{"formula": "Ruddlesden-Popper Ba2ZrO4", "sg": "I4/mmm", "xc": "TASK", "calculated min. direct gap minus Eg (TASK mGGA) [eV]": 0.13}